DFT results

formula & symmetry & system & functional & field-gradient asymmetry (V$_{xx}$ − V$_{yy}$)/V$_{zz}$ at the Os nucleus \\
\hline
LiNbO3-type lithium osmate & R3c & element: Os & DFT (r2SCAN) & 0.00 \\